| crystal | symmetry | theory | result |
|---|---|---|---|
| RbK3Na4S4 | I4mm | r2SCAN | highest zone-centre vibration of the computed cell 243.9 cm⁻¹; energy of mixing from KNaS and RbNaS in the P4/nmm structure 2.727 meV/atom |
| Sr2CaMgO4 | I-4m2 | rigid-ion Morse (force field) | highest zone-centre vibration of the computed cell 534.7 cm⁻¹ |